hybrid DFT (HSE06) run on LaMg2MnH8 (space group P-3m1) finished: calculated energy band gap = 2.1 eV
r2SCAN+rVV10 run on Bi1 Cl4 N3 S4 (space group P-1, no. 2) finished: d_NN(N–S) = 1.54 angstrom, d_NN(Bi–Cl) = 2.53 angstrom
DFT (r2SCAN) run on In4 Sc5 Zr1 (space group P4/mmm, no. 123) finished: unscreened plasma energy of the conduction electrons = 3.23 eV, lowest bare plasma energy over all polarisations = 1.66 eV, energy of the lowest plasmon mode = 13.27 eV, solar absorptance of an opaque sample = 45 %, visible transmittance T_vis at a film thickness of 10 nm = 27 %, width of the hyperbolic frequency range = 0.00 eV
DFT (r2SCAN) run on Ag3 Al1 Ca2 Zn4 (space group P-4m2, no. 115) finished: C11 = 61.7 GPa, C12 = 62.6 GPa, C13 = 62.3 GPa, C33 = 95.2 GPa, C44 = 20.0 GPa, C66 = 22.3 GPa
DFT (r2SCAN) run on Al3 Cu2 Pd1 Sc2 Zr1 (space group Amm2, no. 38) finished: calculated energy band gap = 0.0 eV
r2SCAN+U run on La1 O4 Sr1 V1 (space group I4mm, no. 107) finished: dE_g/dP = -16.6 meV/GPa, calculated band-gap deformation potential dE_g/d ln V = 2.54 eV, calculated hydrostatic deformation potential of the lowest direct gap (dE/d ln V) = 2.53 eV, fractional change in magnetic moment per fractional change in volume = 0.30, B = 153 GPa
DFT (r2SCAN) run on Ni3Ir2Ga3 (space group Cmmm) finished: reflectivity (450 nm) = 50 %, reflectivity (550 nm) = 60 %, reflectivity (633 nm) = 62 %, reflectivity (650 nm) = 62 %
r2SCAN+rVV10 run on Cs(NH3)OH (space group P21/c) finished: splitting of the top two valence bands = 0.00 eV
DFT (r2SCAN) run on C2 Eu1 K1 O6 (space group C2/c, no. 15) finished: mean Bader effective charge Q_B of K = 0.89 e, mean Bader effective charge Q_B of Eu = 2.20 e, mean Bader effective charge Q_B of C = 2.37 e, mean Bader effective charge Q_B of O = -1.30 e
DFT (r2SCAN) run on Ba2 Cu2 In1 O7 Y1 (space group P4/mmm, no. 123) finished: m_h* (ab plane) = 0.35 m0
DFT (r2SCAN) run on Cd1 Nd1 (space group Pm-3m, no. 221) finished: ħω_p = 4.02 eV, rms Fermi velocity ⟨v_F²⟩^(1/2) = 4.34 ×10⁵ m/s, bulk resistivity × electron mean free path = 14.6 ×10⁻¹⁶ Ω m², spin polarisation of the current = -25 %
DFT (r2SCAN) run on Pd6 Pt2 Sn1 (space group C2/m, no. 12) finished: mean Bader effective charge Q_B of Pd = -0.06 e, mean Bader effective charge Q_B of Pt = -0.35 e, mean Bader effective charge Q_B of Sn = 1.07 e
DFT (r2SCAN) run on Ga1 Sn2 Y3 (space group Pnma, no. 62) finished: N(E_F) = 0.56 per eV per atom
r2SCAN+rVV10 run on Rb2Ag2ThS4 (space group C2/m) finished: formation energy from the elements = -1.4 eV/atom
r2SCAN with spin–orbit coupling run on Ge2 Hg1 S2 (space group R-3m, no. 166) finished: magnitude of the valence-band spin splitting = 0.00 meV, linear spin-splitting coefficient for holes = 0.00 eV Å, conduction-band spin splitting Δ_c = 0.00 meV, conduction-band spin-splitting coefficient α = 0.00 eV Å
r2SCAN shifted to the HSE06 gap run on Ag2 Bi1 Sc1 Se4 (space group P2/m, no. 10) finished: static refractive index n(0) = 3.58, electronic dielectric constant = 12.8, index of refraction at 589 nm = 5.05, Δn(λ → ∞) = 0.357, 589 nm birefringence = 1.304, E_onset (direct absorption, α = 1/μm) = 1.84 eV
DFT (r2SCAN) run on Al1 Er2 (space group Pnma, no. 62) finished: d_NN(Er–Al) = 3.02 angstrom
DFT (r2SCAN) run on C4H7N5O (space group P-1, no. 2) finished: r2SCAN band gap without spin-orbit coupling = 2.92 eV
DFT (r2SCAN) run on MoRh7 (space group Fm-3m) finished: 4d orbital population per Mo atom (occupied states) = 5.0, DOS-weighted average of E − E_F over occupied Mo 4d states = -3.37 eV, 4d orbital population per Rh atom (occupied states) = 8.1, DOS-weighted average of E − E_F over occupied Rh 4d states = -3.22 eV
DFT (r2SCAN) run on Mg2Ir (space group Cmcm) finished: DOS(E_F) (with SOC) = 0.28 per eV per atom, cohesive energy per atom with spin-orbit coupling (SOC) = 3.60 eV/atom
DFT (r2SCAN) run on Al2 La1 Mg1 Pd4 (space group R-3m, no. 166) finished: electric field gradient V_zz at La = -14.5 ×10²¹ V/m², electric field gradient asymmetry η at the lanthanum nucleus = 0.00, size of the La NMR quadrupolar coupling C_Q = 72.1 MHz, position of the highest-frequency peak in the lanthanum NQR spectrum = 15.5 MHz, electric field gradient V_zz at Mg = 0.26 ×10²¹ V/m², electric field gradient asymmetry η at the magnesium nucleus = 0.00
DFT (r2SCAN) run on MgWB4 (space group Immm) finished: absorption cross section per unit volume of a small sphere in water from 400 to 700 nm = 20 μm²/μm³, absorption cross section per unit volume of a small sphere in water from 700 to 1350 nm = 5.1 μm²/μm³
r2SCAN+rVV10 run on BaAu2AlSe4 (space group I222) finished: maximum ρλ over the transport axes = 47.7 ×10⁻¹⁶ Ω m²
r2SCAN+rVV10 run on Ba1 Bi3 Cu1 (space group Pmn2_1, no. 31) finished: bulk modulus K = 49 GPa